First-principles data

Ni substituting for Al at the Σ5 (210)[001] symmetric tilt grain boundary in L1_2-Al3Sc, one impurity atom per 1.12 nm² | r2SCAN (remark: not checked against measurements) | solute segregation energy to the energetically preferred site from a substitutional site in bulk Al3Sc (negative if bound) -0.96 eV